Computed values

According to BEEF-vdW, Ba_i^0 in Ba2Mg4Sn3Sb (space group #115) (30-atom cell, chemical potentials of the pure elements) (remark: doubtful: it includes the strain energy of another functional's geometry) has a formation enthalpy of 3.15 eV. At the DFT-HSE06 level, Br_B in AlB2-type hafnium diboride (space group #191) (1 of 16 replaced) shows an energy of substitution of 10.34 eV. At the r²SCAN+rVV10 level, Ti_Mn^0 in TiMn2S6 (space group #164) (simulation box of 36 atoms) shows a cell spin magnetic moment of 20.99 μ_B and a largest single-site spin moment (m_max) of 3.133 μ_B. According to MACE-MPA-0 (machine-learned potential), the (101) surface of Y3Pt2Ni (space group P4/mmm) (13.0 Å film) has a surface energy σ of 1.22 J m⁻². According to vdW-DF2, the Rh2CoAl3(110) surface (space group #123) (8.3 Å thick) has a net spin moment of 0.04 μB/atom. According to MACE-MPA-0 (machine-learned potential), the Ti2Ni(100) surface (space group #139) (13.4 Å thick) has a surface energy σ of 2.20 J m⁻². At the HSE12s level, Zr4SnPN2 (space group P-6m2) shows a theoretical band gap E_g of 0.00 eV. At the DFT-r2SCAN level, CaMgSn2O6 (space group #146) shows a V/N of 12.3 Å³ per atom. At the PET-OMat-S (machine-learned potential) level, the calcium silicon nitride(110) surface (space group #122) (9.2 Å thick) shows a surface energy σ of 1.40 J m⁻². At the DFT-r2SCAN level, Cu15In4 (space group #123) shows a density of states within about 0.4 eV of the Fermi energy of 0.300 states/eV per atom. At the DFT-HSE06 level, the (10-10) surface of LaRu2NiGa4 (space group R-3m) (6.0 Å film) shows a density of states within about 0.2 eV of the Fermi energy of 0.390 states/eV per atom. At the DFT-r2SCAN level, a thin (010)-oriented layer of TiW2NbO8 (thickness t ≈ 10 Å (ordered-cell indices)) shows a density of states within about 0.2 eV of the Fermi energy of 0.495 states/eV per atom. At the PET-MAD-S 1.6+D3(BJ) (machine-learned potential) level, InGa2Te2Se (space group #8) shows a Voigt–Reuss–Hill shear modulus of 13.03 GPa, a Hill Young's modulus E_H of 33.13 GPa and a Poisson's ratio from the Hill-averaged bulk and shear moduli of 0.271. At the TM level, CuHg2GaTeS3 (space group #8) (remark: doubtful: it includes the strain energy of another functional's geometry) shows an excess enthalpy over a mechanical mixture of I-42m CuHg2GaS4 and I-42m CuHg2GaTe4 of 17.48 meV per atom. At the HISS level, the ZrTi5C6(010) surface (space group #12) (13.9 Å thick) shows a theoretical band gap E_g of 0.00 eV. According to DFT-HSE06, Ir_Pt in PtPdF5 (space group #15) (1 of 4 replaced) (remark: doubtful) has a cell spin magnetic moment of 1 μ_B. At the DFT-PBEsol level, the Ga4AlAs3Sb2(11-20) surface (space group #160) (6.2 Å thick) shows a conduction band minimum below the vacuum level of 4.83 eV. At the DFT-r2SCAN level, the Ca2Pd6Sb(110) surface (space group #12) (9.7 Å thick) shows a vacuum work function of 3.28 eV. According to optB88-vdW, Sc3Al3SiN5 (space group Cm) (middle pair) (remark: doubtful: it includes the strain energy of another functional's geometry) has a pair interaction energy E_int (negative values indicate attraction) of -3.425 eV. According to DFT-PBEsol, NiV2S4 (space group #12) has an a-axis length of 11.94 angstrom, a b lattice parameter of 3.174 angstrom, a lattice parameter c of 5.756 angstrom, a mass density of 4.882 g/cc, an average nearest-neighbor distance ⟨d_NN⟩ of 2.296 angstrom and a ∠(a, c) of the conventional cell of 115.7 degrees. At the r²SCAN+SOC level, Mo_W^0 (site 2 of 2) in TiW2MoAl12 (space group #25) (simulation box of 32 atoms) shows a density of states within about 0.4 eV of the Fermi energy of 0.360 states/eV per atom. According to r²SCAN+SOC, the V2WMo2(0001) surface (space group #166) (13.3 Å thick) has a density of states within about 0.2 eV of the Fermi energy of 0.697 states/eV per atom. At the DFT-PBEsol level, the (110) surface of Mn2Fe3Co2 (space group C2/m) (11.4 Å film) shows a vacuum work function of 4.77 eV. According to HSE03, CoPt5 (space group #65) has a theoretical band gap E_g of 0.00 eV.